Computed values

## diamond(100)-(2×1) with each dimer atom capped by one H, plus 2.0 nm⁻² adsorbed HF, 1.01 nm² surface cell
r2SCAN+rVV10 results
remark: a rebuilt layer, which a real surface needn't reach; from a provisional projection
ICOHP(H-F), mean for added H bonded to 1 F: -9.35 eV
mean hydrogen–fluorine bond order (ICOBI) for added hydrogen bound to 1 F: 0.67